With r²SCAN molecular dynamics, we obtain for one impact of a neutral 5 eV H atom on single MoS₂ sheet (incident along the normal, on a line that passes 1.44 Å from S at the top and 1.89 Å from S at the top, slab at 0 K) (remark: not checked against measurements; one trajectory, not a mean) an exit angle of the transmitted H (from the normal) of 26 degrees and a scattering angle of the transmitted H (from its incident direction) of 26 degrees.